Simulation summary

Formula; Symmetry; Method; Result
orthorhombic molybdenum(VI) fluoride(111) slab; -; r2SCAN+rVV10; surface energy σ 0.13 J/m^2
Ti3SiN; Cmcm, #63; DFT-r2SCAN; formation energy per atom -1.29 eV per atom